Computed values

1. RuCpEt(CO)2 adsorbed on TiN(111), with a full layer of NH in the places of the next N, coverage 1.08 per nm², intact: r2SCAN+rVV10 (remark: an idealized termination) net QTAIM charge of the adsorbate -0.02 e, adsorbate-induced work-function shift, Δφ 0.28 eV
2. gaseous MoOFCl⁺, cation of: chlorofluorooxomolybdenum: ωB97M-V//ωB97X-D3(BJ) ground-state 2S + 1 value 2
3. isolated Cu adatom at an Sb-alloyed A-type step edge on Cu(111) (Sb in alternate edge sites): transition-state theory on r2SCAN+rVV10 (remark: this method missed its lab check on barriers; the adatom is metastable, as it's lower once it enters or rearranges the surface; the added element's arrangement is assumed) downhill hop rate across the step edge, per path, 25 °C 0.00016 s⁻¹, downhill hop rate across the step edge, per path, 100 °C 0.30 s⁻¹, downhill hop rate across the step edge, per path, 250 °C 1500 s⁻¹, downhill hop rate across the step edge, per path, 400 °C 180000 s⁻¹
4. 4H-SiC, substitutional cadmium impurity at the silicon site, on the hexagonal site of Si, net spin 3 μB at charge +1 and 2 μB at charge 0: DD-r2SCAN (remark: such barriers missed their lab check, and real ones can be far lower) height of the crossing point above the initial-state minimum in the configuration coordinate diagram, hole capture at q = 0 0.15 eV, Marcus-theory energy barrier to hole capture, initial charge 0 0.11 eV
5. indium-doped wurtzite Al0.67Sc0.33N (2.08% of cation sites), stress-free, one quasi-random Al31Sc16InN48 cell, single domain: r2SCAN+rVV10 clamped-ion piezoelectric coefficient e33 -0.52 C/m², internal-strain contribution to the piezoelectric constant e33 3.02 C/m², frozen-ion elastic constant C33 362 GPa
6. Σ9 (114)[1-10] symmetric tilt grain boundary in bcc W: LAK + Landauer transport (remark: the same calculation in r2SCAN missed its lab check) specific resistance (resistance × area) 1.54 fΩ m², ⟨R⟩, average electron reflection probability 54.1 %, areal Landauer conductance 0.3515 ×10¹⁵ S/m²
7. amorphous Al2O3 between W(110) electrodes with 6.2 more O per nm², W atom (bonded to 1 O at 2.08 Å and 9 W at 2.58 to 3.21 Å; in the electrode's outer plane) in a stack: LAK ΔSCF on r2SCAN geometries (remark: atoms' shifts narrowly missed their lab check; one small model of the interface; the stack has a lower, rebuilt form) EB(W 4f7/2) relative to EF, calibrated to one measured peak 30.97 eV, W 4f CLS vs. mean BE inside the electrode -0.22 eV
8. I/NiAl(110) with 8.7 I atoms nm⁻² adsorbed on the originally clean surface, removal of one surface atom as NiI2(g), 0.92 nm² cell: RPBE//r2SCAN+rVV10 (remark: not checked against measurements; a rebuilt layer, which a real surface needn't reach; an upper bound) removal energy at the easiest site found, with any ligands taken from the surface 2.44 eV
9. reaction 3 Rh(C2H4)2Cp(g) + 2 Si2H6(g) → Rh3Si4(s) + 3 CpH(g) + 6 C2H4(g) + 9/2 H2(g): ωB97M(2) with measured sublimation enthalpies and rev-vdW-DF2's formation energy of the solid (remark: the same calculation in ωB97M-V missed its lab check) reaction enthalpy at 298 K -4.63 eV
10. CHNH* on Mo(111): rev-vdW-DF2 (remark: this method missed its lab check) ΔE_form with CH4, NH3 and H2 gases as the energy reference 0.52 eV
11. H interstitial near the interfaces of Hf0.5Zr0.5O2 on SiO2 on Si(001), 2.8 Å into the amorphous SiO2 from interface 3, the second interface of SiO2 with Hf0.5Zr0.5O2, bonded to 1 O at charge +1, bonded to 1 Hf at charge -1: HSE06 hybrid DFT (remark: one site in one model) net spin magnetic moment in charge state +1 0.00 Bohr magnetons, minimum bond length at the H atom (H–O bond), charge state +1 0.975 Å, IAO charge of the H atom, charge state +1 0.40 e
12. first intermediate in the aqueous cleavage of the Ge-Ge bond of GeH2F-GeH3 (a cluster model of germanium) by OH⁻, 3 further explicit waters, etchant at 1 mol/L, associative path; at this point: adduct: ωB97M-V/SMD//B3LYP-D4 Wiberg bond index of the Ge–Ge bond to the leaving group 0.96, net atomic charge of the germanium centre from intrinsic atomic orbitals 0.71 e, q_IAO(leaving Ge) 0.23 e, Ge-O Wiberg bond order (new bond) 0.54
13. cubic Pt3In7 (space group Im-3m), r2SCAN structure: r2SCAN + Boltzmann transport with a constant mean free path (remark: not checked against measurements) transverse ordinary magnetoresistance Δρ/ρ0 (three-axis mean, B × mean free path = 100 T·nm) 4.3 %, transverse ordinary magnetoresistance Δρ/ρ0 (three-axis mean, B × mean free path = 1000 T·nm) 69 %, longitudinal orbital MR (three-axis average, field × mean free path = 100 T nm) 2.7 %, longitudinal orbital MR (three-axis average, field × mean free path = 1000 T nm) 39 %
14. a-In–Ga–Zn–O with cation ratio In:Ga:Zn = 4:2:3, O atom (bonded to 1 In and 2 Ga at 1.91 to 2.14 Å), defect-free, quenched sample 5: LAK on r2SCAN geometries (remark: such values missed their lab check; a learned potential made the glass) ¹⁷O quadrupolar coupling constant C_Q 3.59 MHz
15. PSG with a 1:8 P:Si atomic ratio (modeled as Si32P4O74), reaction P=O + HF → P(F)-OH of one molecule with one P=O bond, at one 1.45 Å bond picked for a low transition state, with the attacked P bonded to 4 O, and the double bond's O to 1 P: r2SCAN on r2SCAN+rVV10 geometries (remark: the same calculation in r2SCAN+rVV10 missed its lab check on reaction energies; the glass is a bond-switching model) net reaction energy E_rxn (reference: molecule in vacuum and empty glass matrix, negative values favorable) -0.11 eV
16. EI fragmentation InF(OH)2 + e⁻ → [OH]⁺ + InF(OH) + 2e⁻ (gas phase): CCSD(T)//ωB97X-D3(BJ) (remark: not checked against measurements) Eth (thermochemical, 0 K) 16.49 eV